Computed values

Calculations on the reaction HfH(cyclo[CCHCHCHCH])CpCl* → HfHCpCl* + cyclo[CCHCHCHCH]* on Hf/N-terminated HfN(100) with harmonic transition-state theory on r2SCAN+rVV10//rev-vdW-DF2 (remark: the same calculation in rev-vdW-DF2 missed its lab check on barriers) yield a log10 of the forward rate constant in s⁻¹ (200 °C) of -3.0, a log10 of the forward rate constant in s⁻¹ (300 °C) of -0.2, a log10 of the forward rate constant in s⁻¹ (400 °C) of 1.8 and a log10 of the backward rate constant in s⁻¹ (300 °C, per site at unit coverages) of 3.9.
Calculations on the band of the bend of OH bonded to Si (mixed with the motion of the slab's own bonds; the 3rd highest in wavenumber of 3 such; one mode per cell) at the reacting site before the step O-H* + Si(nPr)(OMe)3 → O-Si(OMe)3* + C3H8 on amorphous SiO₂ surface with 4.1 OH groups per nm² (1.5 nm² supercell) with rev-vdW-DF2 (remark: not checked against measurements; one small patch, and a learned potential made the glass; less sure, as it couples to atoms that were held) yield an infrared intensity (per cell, field normal to the surface) of 15 km/mol.
With r2SCAN+rVV10, we obtain for the band of the rock of CH3 bonded to Ga (mixed with the rock of CH3 bonded to Si; the highest in wavenumber of 3 such; one mode per cell) at the reacting site after the step Ga(CH3)3(g) → Ga(CH3)2* + CH3* (at two bonded surface atoms (bare Si and bare Si)) on otherwise H-terminated Si(110) (1.3 nm² supercell) (remark: the product may have lower forms) a harmonic wavenumber of 773 cm-1 and a harmonic wavenumber with D in place of H of 601 cm-1.
With CCSD(T) with a fixed core hole on r2SCAN+rVV10 geometries, we obtain for an F atom (bonded to C; one of 3 alike) of gaseous trifluoroacetic acid (CF3COOH) (molecule in isolation) a core-level F 1s binding-energy shift (relative to F bonded to H in gaseous HF) of 0.42 eV.
Calculations on a C atom (bonded to 3 H and C) of intact adsorbed acetic acid on bare diamond(100), with symmetric dimers (2×1) (coverage 0.99 per nm²) with PBEsol ΔSCF on r2SCAN+rVV10 geometries (remark: a lower magnetic state wasn't used; at best metastable, as a reacted form is lower) yield a core-level C 1s binding energy (from the vacuum level of the adsorbate-free surface, calibrated to one measured line) of 289.75 eV and a core-level C 1s binding-energy shift (relative to the substrate's own line) of -1.31 eV.
With DFT-HSE06, we obtain for silicon-site osmium in β-Si₃N₄ (charge -1, spin 1/2, about Cs symmetry, nucleus: N with 3 Si at 1.72 to 1.75 Å, 4.55 Å from the atom with the most spin, mean of 2 alike) an isotropic ¹⁴N hyperfine coupling a of 3.96 MHz, an axial ¹⁴N hyperfine coupling b (A∥ = a + 2b) of 0.47 MHz, a quadrupole coupling eQVzz/h of ¹⁴N of -2.32 MHz, a field-gradient asymmetry η of 0.26, a net spin on the atom (in its Voronoi cell) of 0.009 electrons and a net s spin on the atom (in its PAW sphere) of 0.001 electrons.
With r2SCAN on HSE06 geometries, we obtain for oxygen-site bromine in baddeleyite-type HfO₂ (charge +2, spin 1/2, on the O site with 3 Hf at a mean 2.08 Å, about C1 symmetry, nucleus: O with 3 Hf at 2.09 to 2.16 Å, 4.42 Å from the atom with the most spin) (remark: this charge is never the stable one; in a test radical the isotropic part was over 25% off the all-electron value) an isotropic ¹⁷O hyperfine coupling a of -6.73 MHz and an axial ¹⁷O hyperfine coupling b (A∥ = a + 2b) of -6.14 MHz.
With DFT-HSE06, we obtain for oxygen interstitial close to the SiO₂/Si₃N₄ interface (1.5 Å into amorphous Si₃N₄ from interface 2, bonded to 3 Si at charge +2 and to 2 Si at charge -2, E_F at the VBM of amorphous Si₃N₄, O₂ molecule reference) (remark: one site in one model; not checked against measurements) a formation energy (charge 0) of -0.11 eV.
Calculations on a pair made of silicon-site arsenic and silicon-site aluminum in 4H-SiC [P6₃mc, #186] (most stable geometry for each charge state) with DFT-r2SCAN (remark: not checked against measurements) yield a relaxation volume (charge 0) of 5.5 Å³, a slope of the formation energy with tensile biaxial strain in the (001) plane (charge 0) of -143 meV/%, a slope of the formation energy with tensile strain under uniaxial stress along [100] (charge 0, minimum over orientations) of -59 meV/% and a slope of the formation energy with tensile strain under uniaxial stress along [100] (charge 0, maximum over orientations) of -56 meV/%.
Calculations on the gas-phase reaction Rh(OH)Cl₂ + H₂O → Rh(OH)₂Cl + HCl with ωB97X-D3(BJ) (remark: a ground state's spin is unsure) yield a Rh-Cl distance (reacting bond in the first reactant) of 2.17 Å, a Rh-Cl Mayer bond order (reacting bond in the first reactant) of 1.04 and a Hirshfeld charge on the Rh in the first reactant of 0.50 e.
Calculations on a cobalt interstitial defect in rutile GeO₂ [P4₂/mnm, #136] (lowest-energy structure on the migration pathway) with DFT-PBEsol (remark: a rival form or path lies close; not checked against measurements) yield a lowest principal value of the elastic dipole (positive if it expands the crystal) (charge +3, Fermi level at the valence band top) of 10.3 eV, a middle principal value of the elastic dipole (positive if it expands the crystal) (charge +3, Fermi level at the valence band top) of 13.7 eV and a highest principal value of the elastic dipole (positive if it expands the crystal) (charge +3, Fermi level at the valence band top) of 32.4 eV.
With DD-r2SCAN, we obtain for aluminum-site sodium in α-Al₂O₃ [R-3c, #167] (M_tot = 1 μ_B at q = -1, M_tot = 0 μ_B at q = -2) (remark: such values missed their lab check) an emission width at 0 K (electron capture at charge -1) of 0.86 eV and an emission width at 0 K (hole capture at charge -2) of 0.72 eV.
Calculations on wurtzite-type AlN with magnesium substituted on 16.7% and titanium on 16.7% of the cation sites ((0001) epitaxial film, biaxial strain of -2%, alloy modelled by one Al₃₂Mg₈Ti₈N₄₈ SQS, spatially uniform P reversal passing through hexagonal BN-like layers) with DFT-r2SCAN (remark: the same calculation in r2SCAN+rVV10 missed its lab check; real films switch at far lower fields) yield an intrinsic coercive field from the path's steepest slope (forward) of 35.6 MV/cm and an intrinsic coercive field from the path's steepest slope (backward) of 34.8 MV/cm.
Calculations on a bilayer of H-MoSeTe (Se-Mo-Te from the bottom) in AbA BcB stacking (stacking sequence read from the bottom up, capital letters denote anions) with HSE06-D3(BJ) on r2SCAN+rVV10 geometries (remark: not checked against measurements) yield an electrostatic potential step (vacuum above minus below) of 1459.9 mV.
With ωB97M-V/SMD//B3LYP-D4, we obtain for hydrolytic Ge–O bond scission of Ge(OH)₃-OH by H₃O⁺ in aqueous acid (associative alternative to the lowest reaction path identified, at 1 M etchant with 3 more explicit waters) (remark: this method missed its lab check; probably too high, as the hydronium must stay beside the bond) a Gibbs energy barrier at 25 °C (largest rise from the reactants or any minimum reached first) of 48.8 kJ/mol.
Calculations on a ruthenium interstitial defect in MgAl₂O₄ spinel [Fd-3m, #227] with DD-RSH-CAM yield a distance from the Ru atom to its nearest neighbour, O (charge +5) of 1.87 Å, a distance from the Ru atom to its nearest neighbour, O (charge +3) of 1.99 Å, a distance from the Ru atom to its nearest neighbour, O (charge +2) of 2.05 Å, a distance from the Ru atom to its nearest neighbour, O (charge +1) of 2.06 Å, a distance from the Ru atom to its nearest neighbour, O (charge 0) of 2.04 Å and a distance from the Ru atom to its nearest neighbour, O (charge -1) of 2.07 Å.
Calculations on SiHCl₃* → SiHCl₂* + Cl* on Co/Si-terminated CoSi(100) with 3.4 preadsorbed CO per nm² (1.17 nm² surface supercell) with optB88-vdW//rev-vdW-DF2 (remark: the same calculation in rev-vdW-DF2 missed its lab check on clean surfaces' barriers; only an estimate, as no saddle converged) yield a reverse activation barrier from the separately adsorbed products of 0.57 eV and an energy of the transition state relative to the gas-phase reactant of -1.19 eV.
Calculations on AlH(CH₃) adsorbed on a RuAl(100) slab, Al-terminated and precovered with 3.1 Cp per nm² (1.61 nm² surface supercell) with r2SCAN+rVV10//rev-vdW-DF2 (remark: the same calculation in rev-vdW-DF2 missed its lab check on clean surfaces; the clean surface's cell may differ in width) yield a change in adsorption energy from the clean surface (positive if weaker) of -0.13 eV.
With r2SCAN on HSE06 geometries, we obtain for a pair made of aluminum-site zinc and aluminum-site calcium in wurtzite AlN (charge 0, spin 1, about C1 symmetry, nucleus: Al with 4 N at 1.86 to 1.90 Å, 1.9 Å from the atom with the most spin, the lower in isotropic coupling's size of 2 such) a quadrupole coupling eQVzz/h of ²⁷Al of 5.48 MHz and a net spin on the atom (in its Voronoi cell) of -0.005 electrons.
Calculations on interstitial Zn in zinc-blende GaP [F-43m] (in the lowest form on its migration path) with DFT-HSE06 (remark: a rival form or path lies close; not checked against measurements) yield a relaxation volume (charge 0) of 17.3 Å³.
Calculations on an O atom (neighbours Zn at 1.95 Å (which has 4 O), Zn at 2.00 Å (4 O), Zn at 2.05 Å (5 O), In at 2.34 Å (5 O); 2.66 Å from the defect) at an O vacancy holding one H (charge -1; as H on metal; the missing O was bonded to 1 In, 1 Ga and 1 Zn; nearest metals Ga at 1.8 Å, Zn at 1.9 Å, Zn at 2.5 Å, In at 2.7 Å and Ga at 3.6 Å) in a-InGaZnO (In:Ga:Zn = 2:1:2) with LAK on r2SCAN geometries (remark: such values missed their lab check; a learned potential made the glass; it may ionize in a larger cell; metals trap two of the electrons, and in HSE06 such forms are almost never as stable as charge +1) yield a quadrupole coupling C_Q of ¹⁷O of -2.86 MHz and a field-gradient asymmetry η of 0.61.
With DD-PBE0 on HSE06 geometries, we obtain for a pair made of a hydrogen interstitial defect and silicon-site phosphorus in zircon-type ZrSiO₄ (charge state -1, total spin 1/2, approximate point group C1) (remark: this charge is never the stable one) a net spin on all the H atoms of 0.00 electrons, a net spin on all the O atoms of 0.21 electrons, a net spin on all the P atoms of 0.01 electrons, a net spin on all the Si atoms of 0.02 electrons and a net spin on all the Zr atoms of 0.76 electrons.
With B3LYP-D4/C-PCM, we obtain for the wet chemical oxidation of the Ge-Si bond in SiGe (cluster model GeH(SiH₃)(OH)-SiH₃) by HO₂⁻ in water (3 extra explicit H2O, [etchant] = 1 M, multistep oxidation pathway) (remark: this method missed its lab check; ωB97M-V's barriers for Ge and SiGe are far above those from measured etch rates) a Gibbs energy rise at 25 °C (between the two points that set ωB97M-V's barrier) of 22.0 kJ/mol.
With PBEsol ΔSCF on r2SCAN geometries, we obtain for a pair made of gallium-site magnesium and gallium-site germanium in β-Ga₂O₃ [C2/m, #12] (charge 0, on the Ga site with 4 O at 1.84 to 1.87 Å and the Ga site with 6 O at 1.94 to 2.07 Å, atom: O with 1 Ge at 1.74 Å, 1 Ga at 1.98 Å and 1 Mg at 2.08 Å, 1.7 Å from the defect) (remark: such values missed their lab check) a core-level O 1s binding-energy shift (relative to the same site in the perfect crystal) of 0.30 eV and a core-level O 1s binding-energy shift (relative to the mean over O's sites in the perfect crystal) of 0.09 eV.